* PtMnSeS<sub>3</sub> (Pm, no. 6): PBEsol+DMFT (remark: not the ground state) largest long-lived d-shell local moment in the paramagnetic state 3.280 μ_B, largest equal-time local magnetic moment of any d shell 3.500 μ_B
* Ni<sub>2</sub>AgAsO<sub>6</sub> (R3, no. 146), Va<sub>As</sub><sup>0</sup>, 40 atoms/cell: PBEsol+DMFT largest long-lived d-shell local moment in the paramagnetic state 1.843 μ_B, largest equal-time local magnetic moment of any d shell 1.901 μ_B
* Fe<sub>4</sub>ScP<sub>2</sub>(001) (P4<sub>2</sub>/mnm, no. 136), film thickness 8.8 Å: PBEsol+DMFT largest long-lived d-shell local moment in the paramagnetic state 1.798 μ_B, largest equal-time local magnetic moment of any d shell 2.317 μ_B
* Ti<sub>5</sub>WC<sub>4</sub>Si<sub>2</sub> (P3m1, no. 156), Ga<sub>Si</sub> (next to 6 Ti), site fraction 1/8: PBEsol+DMFT largest long-lived d-shell local moment in the paramagnetic state 0.051 μ_B, largest equal-time local magnetic moment of any d shell 1.546 μ_B
* CoFe<sub>5</sub>Mn<sub>2</sub> (P3m1, no. 156), Zn<sub>Mn</sub> (next to 6 Fe and 6 Mn), dopant: Zn, 25%: PBEsol+DMFT largest long-lived d-shell local moment in the paramagnetic state 2.976 μ_B, largest equal-time local magnetic moment of any d shell 3.324 μ_B
* MnAg3Se4 (I-42m), (100) surface, 8.8 Å film: PBEsol+DMFT largest long-lived d-shell local moment in the paramagnetic state 3.860 μ_B, largest equal-time local magnetic moment of any d shell 3.990 μ_B
* TiSn<sub>2</sub>O<sub>4</sub> (P4<sub>2</sub>/mbc, no. 135), As<sub>Sn</sub>, site fraction 1/8: PBEsol+DMFT (remark: doubtful: the result may have an error that comes from the set-up or the analysis) largest long-lived d-shell local moment in the paramagnetic state 0.033 μ_B, largest equal-time local magnetic moment of any d shell 1.090 μ_B
* V2TiMoS8 (Pmm2), neutral Mo-on-V antisite (site 1 of 2), 24-atom cell: PBEsol+DMFT largest long-lived d-shell local moment in the paramagnetic state 0.602 μ_B, largest equal-time local magnetic moment of any d shell 1.839 μ_B
* Fe<sub>2</sub>Mg (Fd-3m, no. 227), Fe<sub>Mg</sub><sup>0</sup>, 24 atoms/cell: PBEsol+DMFT largest long-lived d-shell local moment in the paramagnetic state 2.642 μ_B, largest equal-time local magnetic moment of any d shell 2.816 μ_B
* CsCl-type RuTi, Li<sub>Ti</sub>, site fraction 1/16: PBEsol+DMFT largest long-lived d-shell local moment in the paramagnetic state 0.057 μ_B, largest equal-time local magnetic moment of any d shell 1.558 μ_B
* Al<sub>2</sub>Cu<sub>2</sub>PtIrTi<sub>2</sub> (P-4m2, no. 115), Va<sub>Cu</sub><sup>0</sup> (site 1 of 2), 32 atoms/cell: PBEsol+DMFT largest long-lived d-shell local moment in the paramagnetic state 0.160 μ_B, largest equal-time local magnetic moment of any d shell 1.589 μ_B
* Ni<sub>2</sub>ScB<sub>2</sub>C(100) (I4/mmm, no. 139), film thickness 5.0 Å: PBEsol+DMFT largest long-lived d-shell local moment in the paramagnetic state 0.077 μ_B, largest equal-time local magnetic moment of any d shell 1.047 μ_B, quasiparticle mass enhancement factor m*/m<sub>b</sub> 1.191